Task: estimate the r²SCAN+D3(BJ) result for θ-Al<sub>2</sub>Cu (-2.4% biaxial strain in the (100) plane) (remark: doubtful).
Answer: E<sub>strain</sub> 12.50 meV/atom

Task: estimate the PBEsol result for BeAu<sub>2</sub>SiTe<sub>4</sub> in I-42m.
Answer: volume 27.2 Å³ per atom

Q: What does r2SCAN give for CdMnSe<sub>2</sub> in Cm?
A: The magnetization M is 0.00 Bohr magnetons per atom.

Task: estimate the N12 result for C<sub>6</sub>H<sub>6</sub>I<sub>2</sub>N<sub>2</sub>O in P-1 (remark: doubtful).
Answer: hole effective mass (harmonic mean over directions) 4.409 m₀

Q: What does PBEsol+DMFT give for Co<sub>2</sub>B<sub>3</sub> in P6<sub>3</sub>/mmc?
A: The largest lasting magnetic moment of any d shell in the paramagnetic regime is 0.088 μB, the largest instantaneous d-shell magnetic moment is 1.420 μB and the quasiparticle mass renormalization is 1.214.

Task: estimate the PET-OMat-S (machine-learned potential) result for RuCo3Cu in R3m.
Answer: polycrystalline shear modulus in the Voigt-Reuss-Hill approximation 91.94 GPa, Hill-averaged Young's modulus 237.2 GPa, elastic modulus C<sub>11</sub> 355.6 GPa, elastic modulus C<sub>12</sub> 136.3 GPa, elastic modulus C<sub>13</sub> 95.97 GPa and elastic modulus C<sub>33</sub> 333.2 GPa

Q: What does PET-OMat-S (machine-learned potential) give for ScAuTe2 in R-3m?
A: The volume is 26.7 Å³ per atom.

Q: What does r2SCAN give for Hg<sub>2</sub>ZnSTe<sub>2</sub> in I-4m2?
A: The bulk modulus is 48 GPa.